Computed values

Calculations on Sr2Zr3O8 (space group C2/m) with r2SCAN yield a per-atom electron population of the occupied Zr(4d) states of 1.8, a VBM-referenced center of mass of the occupied Zr 4d partial DOS of -2.49 eV, a per-atom electron population of the occupied O(2p) states of 5.0 and a VBM-referenced center of mass of the occupied O 2p partial DOS of -1.50 eV.
Calculations on La12Ga9Ge11 (space group Amm2) with r2SCAN yield a per-atom electron population of the occupied La(5d) states of 2.2, an occupied La 5d band centre relative to E_F of -2.16 eV, a per-atom electron population of the occupied La(4f) states of 0.2, an occupied La 4f band centre relative to E_F of -1.49 eV, a per-atom electron population of the occupied Ga(4s) states of 1.1 and an occupied Ga 4s band centre relative to E_F of -5.86 eV.
With r²SCAN+rVV10, we obtain for PdNTe (space group P21/c) a per-atom electron population of the occupied Pd(4d) states of 9.2, an occupied Pd 4d band centre relative to E_F of -3.46 eV, a per-atom electron population of the occupied N(2p) states of 3.0, an occupied N 2p band centre relative to E_F of -7.71 eV, a per-atom electron population of the occupied Te(5s) states of 1.8 and an occupied Te 5s band centre relative to E_F of -11.99 eV.
With r²SCAN+rVV10, we obtain for C11H14ClNOS (space group P21) a per-atom electron population of the occupied N(2p) states of 3.4, a VBM-referenced center of mass of the occupied N 2p partial DOS of -3.37 eV, a per-atom electron population of the occupied S(3p) states of 2.6, a VBM-referenced center of mass of the occupied S 3p partial DOS of -4.67 eV, a per-atom electron population of the occupied Cl(3p) states of 5.1 and a VBM-referenced center of mass of the occupied Cl 3p partial DOS of -3.31 eV.
With r2SCAN, we obtain for Nb14MoIr (space group P4/mmm) a per-atom electron population of the occupied Nb(4d) states of 4.2, an occupied Nb 4d band centre relative to E_F of -1.77 eV, a per-atom electron population of the occupied Mo(4d) states of 5.2, an occupied Mo 4d band centre relative to E_F of -1.94 eV, a per-atom electron population of the occupied Ir(5d) states of 7.8 and an occupied Ir 5d band centre relative to E_F of -3.39 eV.
With r²SCAN+rVV10, we obtain for La2MnScSe6 (space group P21/c) a per-atom electron population of the occupied La(5d) states of 1.8, a per-atom electron population of the occupied La(4f) states of 0.2, an occupied La 4f band centre relative to E_F of -1.54 eV, a per-atom electron population of the occupied Mn(3d) states of 5.3, an occupied Mn 3d band centre relative to E_F of -3.33 eV and a per-atom electron population of the occupied Sc(3d) states of 1.7.
Calculations on YNiRh4Ga2 (space group P4/mmm) with r2SCAN yield a per-atom electron population of the occupied Ga(4s) states of 1.1, an occupied Ga 4s band centre relative to E_F of -7.05 eV, a per-atom electron population of the occupied Ga(4p) states of 2.1 and an occupied Ga 4p band centre relative to E_F of -3.50 eV.
With r2SCAN, we obtain for Ni9In2Sb (space group P4/mmm) a per-atom electron population of the occupied Ni(3d) states of 8.9, an occupied Ni 3d band centre relative to E_F of -1.79 eV, a per-atom electron population of the occupied In(5s) states of 1.3, an occupied In 5s band centre relative to E_F of -6.65 eV, a per-atom electron population of the occupied In(5p) states of 2.5 and an occupied In 5p band centre relative to E_F of -4.06 eV.
Calculations on Mo3Al4Ge2 (space group C2) with r2SCAN yield a per-atom electron population of the occupied Mo(4d) states of 5.5, an occupied Mo 4d band centre relative to E_F of -2.11 eV, a per-atom electron population of the occupied Al(3p) states of 2.0, an occupied Al 3p band centre relative to E_F of -3.63 eV, a per-atom electron population of the occupied Ge(4s) states of 1.2 and an occupied Ge 4s band centre relative to E_F of -8.83 eV.
Calculations on Tl3InCl6 (space group P42/m) with r²SCAN+rVV10 yield a per-atom electron population of the occupied Cl(3p) states of 5.4 and a VBM-referenced center of mass of the occupied Cl 3p partial DOS of -1.59 eV.
Calculations on NaLiFe(PO4)F (space group Pnma) with r²SCAN+U yield a per-atom electron population of the occupied F(2p) states of 5.8 and a VBM-referenced center of mass of the occupied F 2p partial DOS of -5.44 eV.
With r2SCAN, we obtain for half-Heusler TiPtSn a per-atom electron population of the occupied Ti(3d) states of 2.8, a VBM-referenced center of mass of the occupied Ti 3d partial DOS of -1.69 eV, a per-atom electron population of the occupied Pt(5d) states of 8.9, a VBM-referenced center of mass of the occupied Pt 5d partial DOS of -3.99 eV, a per-atom electron population of the occupied Sn(5s) states of 1.4 and a VBM-referenced center of mass of the occupied Sn 5s partial DOS of -7.69 eV.
Calculations on C13H15IO4 (space group P1) with r²SCAN+rVV10 yield a per-atom electron population of the occupied C(2p) states of 2.8, a VBM-referenced center of mass of the occupied C 2p partial DOS of -4.90 eV, a per-atom electron population of the occupied H(1s) states of 0.7, a VBM-referenced center of mass of the occupied H 1s partial DOS of -5.49 eV, a per-atom electron population of the occupied O(2p) states of 4.5 and a VBM-referenced center of mass of the occupied O 2p partial DOS of -3.86 eV.
With r2SCAN, we obtain for LaMgAuGa2 (space group Imm2) a per-atom electron population of the occupied La(5d) states of 2.2, an occupied La 5d band centre relative to E_F of -2.20 eV, a per-atom electron population of the occupied La(4f) states of 0.2, an occupied La 4f band centre relative to E_F of -1.62 eV, a per-atom electron population of the occupied Au(5d) states of 9.6 and an occupied Au 5d band centre relative to E_F of -5.15 eV.
With r²SCAN+rVV10, we obtain for La3IrSe2 (space group Fddd) a per-atom electron population of the occupied La(5d) states of 2.0, an occupied La 5d band centre relative to E_F of -2.97 eV, a per-atom electron population of the occupied La(4f) states of 0.2, an occupied La 4f band centre relative to E_F of -2.55 eV, a per-atom electron population of the occupied Ir(5d) states of 8.0 and an occupied Ir 5d band centre relative to E_F of -2.70 eV.
Calculations on Y2Pt5Cu2Ga (space group P4/mbm) with r2SCAN yield a per-atom electron population of the occupied Ga(4s) states of 1.2, an occupied Ga 4s band centre relative to E_F of -7.01 eV, a per-atom electron population of the occupied Ga(4p) states of 2.4 and an occupied Ga 4p band centre relative to E_F of -3.64 eV.
Calculations on Hf3NiZn2Al3 (space group P-62m) with r2SCAN yield a per-atom electron population of the occupied Al(3p) states of 2.7 and an occupied Al 3p band centre relative to E_F of -3.59 eV.
Calculations on Ba2CeBe2P4 (space group C2/m) with r2SCAN yield a per-atom electron population of the occupied Ba(5p) states of 6.0, a VBM-referenced center of mass of the occupied Ba 5p partial DOS of -13.17 eV, a per-atom electron population of the occupied Ce(5d) states of 2.3, a per-atom electron population of the occupied Ce(4f) states of 1.0, a VBM-referenced center of mass of the occupied Ce 4f partial DOS of -0.65 eV and a per-atom electron population of the occupied P(3p) states of 4.1.
With r2SCAN, we obtain for La12Fe6Sn (space group Im-3) a per-atom electron population of the occupied Sn(5s) states of 1.4, an occupied Sn 5s band centre relative to E_F of -7.15 eV, a per-atom electron population of the occupied Sn(5p) states of 3.0 and an occupied Sn 5p band centre relative to E_F of -1.79 eV.
Calculations on Y6CoPd2 (space group P21/c) with r2SCAN yield a per-atom electron population of the occupied Y(4d) states of 2.0, an occupied Y 4d band centre relative to E_F of -1.69 eV, a per-atom electron population of the occupied Co(3d) states of 8.0, an occupied Co 3d band centre relative to E_F of -1.84 eV, a per-atom electron population of the occupied Pd(4d) states of 9.3 and an occupied Pd 4d band centre relative to E_F of -3.63 eV.
With r2SCAN, we obtain for PbBi2CdO6 (space group R3) a per-atom electron population of the occupied Bi(6p) states of 1.4, a VBM-referenced center of mass of the occupied Bi 6p partial DOS of -3.32 eV, a per-atom electron population of the occupied Cd(4d) states of 9.9, a VBM-referenced center of mass of the occupied Cd 4d partial DOS of -6.57 eV, a per-atom electron population of the occupied O(2p) states of 5.0 and a VBM-referenced center of mass of the occupied O 2p partial DOS of -2.31 eV.
With r2SCAN, we obtain for Sc4RuCu3 (space group P4/mmm) a per-atom electron population of the occupied Sc(3d) states of 1.9, an occupied Sc 3d band centre relative to E_F of -1.97 eV, a per-atom electron population of the occupied Ru(4d) states of 7.6, an occupied Ru 4d band centre relative to E_F of -2.06 eV, a per-atom electron population of the occupied Cu(3d) states of 9.7 and an occupied Cu 3d band centre relative to E_F of -3.38 eV.
Calculations on La2Ir3Ga (space group R-3m) with r2SCAN yield a per-atom electron population of the occupied Ga(4s) states of 1.1, an occupied Ga 4s band centre relative to E_F of -7.56 eV, a per-atom electron population of the occupied Ga(4p) states of 2.2 and an occupied Ga 4p band centre relative to E_F of -3.43 eV.
With r2SCAN, we obtain for CePtH (space group Cmcm) a per-atom electron population of the occupied Ce(5d) states of 2.1, an occupied Ce 5d band centre relative to E_F of -3.34 eV, a per-atom electron population of the occupied Ce(4f) states of 1.1, an occupied Ce 4f band centre relative to E_F of -0.63 eV, a per-atom electron population of the occupied Pt(5d) states of 9.0 and an occupied Pt 5d band centre relative to E_F of -3.14 eV.